Computed values

HfTa2Te6 (space group C2/m), sheet, 1 layer | DFT-r2SCAN | electronic DOS in a window of about ±0.2 eV centered on the Fermi energy: 0.606 states/eV per atom